Calculated properties

compound; space group; system; functional; remark; orbital magnetoresistance with the field perpendicular to the current (three-axis average, field × mean free path = 100 T nm) [%]; orbital magnetoresistance with the field perpendicular to the current (three-axis average, field × mean free path = 1000 T nm) [%]; longitudinal orbital magnetoresistance Δρ/ρ at Bℓ = 100 T nm, averaged over three axes [%]; longitudinal orbital magnetoresistance Δρ/ρ at Bℓ = 1000 T nm, averaged over three axes [%]
hexagonal YPdIn; P-62m; r²SCAN geometry; r²SCAN + spin-orbit coupling + Boltzmann transport with a constant mean free path; not checked against measurements; 3.0; 59; 1.2; 20
hexagonal Zr₅Sn₄; P6₃/mcm; r²SCAN geometry; r²SCAN + Boltzmann transport with a constant mean free path; not checked against measurements; 5.2; 93; 2.1; 26
beta-LiAl; Fd-3m; r2SCAN structure; HSE06 + Boltzmann transport with a constant mean free path; not checked against measurements; 5.0; 160; 2.4; 48
epsilon-Cu₃Sn; Pmmn; at the r2SCAN equilibrium geometry, lattice constants ordered a < c < b; r²SCAN + spin-orbit coupling + Boltzmann transport with a constant mean free path; not checked against measurements; 2.8; 53; 1.1; 21
orthorhombic HfAu₃; Pmmn; at the r2SCAN equilibrium geometry, lattice constants ordered a < c < b; HSE06 + Boltzmann transport with a constant mean free path; not checked against measurements; 1.7; 34; 0.84; 13
orthorhombic Zr₅Rh₂In₄; Pbam; after r2SCAN structural relaxation, unit cell with c < a < b; HSE06 + Boltzmann transport with a constant mean free path; not checked against measurements; 5.6; 130; 2.1; 23
Zr5Sn3Se; P63/mcm; r2SCAN structure; PBEsol + Boltzmann transport with a constant mean free path; not checked against measurements; 2.6; 59; 1.2; 23
cubic ScRu₃C; Pm-3m; r²SCAN geometry; r²SCAN + Boltzmann transport with a constant mean free path; not checked against measurements; 0.55; 27; 0.062; 0.97
Ba5Ga5Pb; P-6m2; r2SCAN structure; r²SCAN + spin-orbit coupling + Boltzmann transport with a constant mean free path; not checked against measurements; 1.4; 42; 0.50; 10
Ti₂GeC MAX phase; P6₃/mmc; r²SCAN geometry; PBEsol + Boltzmann transport with a constant mean free path; not checked against measurements; 0.94; 23; 0.29; 6.6
LiPd; P-6m2; r2SCAN structure; r²SCAN + spin-orbit coupling + Boltzmann transport with a constant mean free path; not checked against measurements; 0.32; 10; 0.008; 0.25
orthorhombic V₃GeN; Cmcm; at the r2SCAN equilibrium geometry, lattice constants ordered a < c < b; HSE06 + Boltzmann transport with a constant mean free path; "not checked against measurements; a lower, magnetic state may exist"; 1.8; 37; 0.73; 13
rhombohedral Ti₂Be₁₇; R-3m; r²SCAN geometry; r²SCAN + Boltzmann transport with a constant mean free path; not checked against measurements; 2.9; 58; 1.5; 27
LuIr3B2; P6/mmm; r2SCAN structure; LAK + Boltzmann transport with a constant mean free path; not checked against measurements; 1.8; 48; 0.78; 13
cubic La₄CoCd; F-43m; r²SCAN geometry; LAK + Boltzmann transport with a constant mean free path; not checked against measurements; 3.7; 90; 1.3; 16
hexagonal LuCuSi; P6₃/mmc; r²SCAN geometry; PBEsol + Boltzmann transport with a constant mean free path; not checked against measurements; 2.2; 63; 0.48; 9.5
monoclinic Mo₂As₃; C2/m; relaxed using the r2SCAN functional, b the shortest axis and a the longest; r²SCAN + spin-orbit coupling + Boltzmann transport with a constant mean free path; not checked against measurements; 2.2; 73; 1.0; 26
L10 NbIr; -; r²SCAN geometry; HSE06 + Boltzmann transport with a constant mean free path; "not checked against measurements; the lattice has imaginary phonons at 295 K in one or more functionals"; 0.40; 12; 0.14; 5.6
rhombohedral ZrTi₂Ni₉; R-3m; r²SCAN geometry; r²SCAN + Boltzmann transport with a constant mean free path; not checked against measurements; 1.1; 42; 0.42; 11
Ti3Pd5; P4/mmm; r2SCAN structure; PBEsol + Boltzmann transport with a constant mean free path; "not checked against measurements; the lattice has imaginary phonons at 295 K in one or more functionals"; 2.2; 54; 0.90; 12
ZrPtGe; Pnma; r2SCAN structure, axes b < a < c; r²SCAN + spin-orbit coupling + Boltzmann transport with a constant mean free path; "not checked against measurements; its Fermi surface is small, so slight doping could change this greatly"; 5.5; 200; 0.77; 9.6
orthorhombic CaPtIn; Pnma; structure optimized with r2SCAN, axes chosen so that c > a > b; r²SCAN + spin-orbit coupling + Boltzmann transport with a constant mean free path; not checked against measurements; 2.6; 60; 0.93; 18
tetragonal Be₄B; P4/nmm; r²SCAN geometry; PBEsol + Boltzmann transport with a constant mean free path; not checked against measurements; 0.23; 12; 0.087; 4.5
orthorhombic Y₃Rh₃Ga₈; Immm; r²SCAN geometry, a < b < c setting; PBEsol + Boltzmann transport with a constant mean free path; not checked against measurements; 4.4; 88; 2.3; 28